| compound | case | theory | remark | result |
|---|---|---|---|---|
| bare Mo(110) | reaction Mo(NtBu)2(NMe2)2 → Mo(NtBu)(NMe2)2* + NtBu* (Mo(NtBu)2(NMe2)2 = bis(tert-butylimido)bis(dimethylamido)molybdenum) at a full inhibitor layer of (dimethylamino)trimethylsilane (bound by SiMe3(NMe2) → SiC5H14N* + ½ H2; 2.0 per nm²), 1.54 nm² cell, gas at 10 Pa | transition-state theory on rev-vdW-DF2//r2SCAN+rVV10 | not checked against measurements; from a constrained structure, not a true saddle; its electronic state is in doubt; the final products' energy is unknown; the inhibitors move aside, over an unknown barrier; with estimated vibrations | log10 of the net turnover frequency in s⁻¹ at 150 °C, neglecting competing reactions -49.0; log10 of the net turnover frequency in s⁻¹ at 250 °C, neglecting competing reactions -40.9; log10 of the net turnover frequency in s⁻¹ at 350 °C, neglecting competing reactions -35.3 |
| Al(CH3)2Cl* → Al(CH3)2* + Cl* on the Al-terminated Al3Ti(110) surface | - | r2SCAN+rVV10//rev-vdW-DF2 | the same calculation in rev-vdW-DF2 missed its lab check; only an estimate, as no saddle converged; the top lies below the separated reactants or products | ETS relative to the gas-phase reactant -1.20 eV |
| Si2H6* → 2 SiH3* on Si-terminated TaSi2(10-12) | - | harmonic transition-state theory on r2SCAN+rVV10//rev-vdW-DF2 | the same calculation in rev-vdW-DF2 missed its lab check on barriers; an adsorbate has partly split; it probably has a faster way to split; no saddle, as the path falls straight to the products | decadic logarithm of the forward rate coefficient in s⁻¹ at 200 °C 10.7; decadic logarithm of the forward rate coefficient in s⁻¹ at 300 °C 11.0; decadic logarithm of the forward rate coefficient in s⁻¹ at 400 °C 11.2 |
| methylated amorphous SiO2 (a model of SiOCH), with 2.8 Si-CH3 and 1.4 OH per nm² | HfCl4 adsorbed on a full inhibitor layer of (dimethylamino)trimethylsilane (bound by SiMe3(NMe2) + H* → SiC3H9* + C2H7N; 0.7 per nm²), 1.45 nm² cell | r2SCAN+rVV10 | not checked against measurements; one patch of a glass that a learned potential made; the slab may have a lower form | molecular adsorption energy (negative if bound) -0.45 eV |
| amorphous In-Zn oxide (In:Zn = 1:3) | Zn atom (bonded to 4 O; 3.68 Å from the defect) at an O vacancy (charge +2; the missing O was bonded to 1 In and 3 Zn; nearest metals Zn at 2.0 Å, Zn at 2.3 Å, In at 2.6 Å, Zn at 2.7 Å and Zn at 3.3 Å) | LAK on r2SCAN geometries | such values missed their lab check; a learned potential made the glass | ⁶⁷Zn quadrupolar coupling constant C_Q 31.0 MHz |
| additional O atom in a-Al60Ti40 | one simulated sample, most stable site, local environment of Ti at 1.96, 1.96, 1.98 and 1.99 Å, neglecting zero-point motion | DFT (r2SCAN) | not checked against measurements; a learned potential made the glass | incorporation energy per atom at the most stable site (triplet O2 gas reference) -4.77 eV |
| bare RuAl (110) substrate | surface Al atom (bonded to 6 Ru and 3 Al, and to O of the adsorbate; 0.1 Å above the adsorbate-free surface's top heavy atom) beside intact adsorbed HCHO, adsorbed at a surface density of 1.00 × 10¹⁴ per cm² | RPBE ΔSCF on r2SCAN+rVV10 geometries | its lab check passed, but had no case like this | Al 2p3/2 chemical shift referenced to the substrate's own Al 2p3/2 line 0.62 eV |
| gas-phase dissociative electron attachment e⁻ + SnCpCl3 → SnCpCl2 + Cl⁻ | - | r2SCAN-D4//ωB97X-D3(BJ) | not checked against measurements | 0 K thermochemical threshold energy -0.09 eV |
| gaseous AlFI2 | name: fluorodiiodoaluminium | ωB97M-V without VV10//ωB97X-D3(BJ) | not checked against measurements | static electronic polarizability (αxx + αyy + αzz)/3 13.7 Å³ |
| amorphous fluorinated silicon oxide (SiOF) with 7 at.% fluorine (simulation cell Si36F8O68) | one Xe atom, at the migration bottleneck of one model cell, inside a ring containing 10 Si and 10 O, centre 1.17 Å from the nearest atom of the guest-free glass, minimum guest–host distance 2.80 Å (Xe–F) | r2SCAN on r2SCAN+rVV10 geometries | not checked against measurements; the glass is a bond-switching model | permeation barrier (highest point on the lowest-barrier path through the glass, relative to the free gas) 2.22 eV; energy barrier for diffusion along the easiest path through the glass (highest point minus lowest-energy site) 2.15 eV |
| an adlayer of atomic Cl on Si-terminated Mo5Si3(110) | 1.01 nm² cell | RPBE//rev-vdW-DF2 | not checked against measurements | average formation energy per adsorbed species at 1.0 per square nanometre, relative to Cl2 in the gas phase -2.05 eV; average formation energy per adsorbed species at 2.0 per square nanometre, relative to Cl2 in the gas phase -2.03 eV; average formation energy per adsorbed species at 3.0 per square nanometre, relative to Cl2 in the gas phase -2.00 eV; average formation energy per adsorbed species at 5.0 per square nanometre, relative to Cl2 in the gas phase -1.86 eV; average formation energy per adsorbed species at 6.0 per square nanometre, relative to Cl2 in the gas phase -1.81 eV; average formation energy per adsorbed species at 7.0 per square nanometre, relative to Cl2 in the gas phase -1.71 eV |
| zinc-blende ZnSe | magnesium dopant on a zinc site, neutral, defect concentration 1 × 10²⁰ cm⁻³ | r2SCAN + T-matrix and Boltzmann transport | this method missed its lab check | mean phonon-defect scattering rate at 0.5 THz (mass perturbation only) 0.0069 ns⁻¹; mean phonon-defect scattering rate at 1 THz (mass perturbation only) 0.14 ns⁻¹; mean phonon-defect scattering rate at 1.5 THz (mass perturbation only) 1.0 ns⁻¹; mean phonon-defect scattering rate at 2 THz (mass perturbation only) 6.7 ns⁻¹; mean phonon-defect scattering rate at 3 THz (mass perturbation only) 43 ns⁻¹ |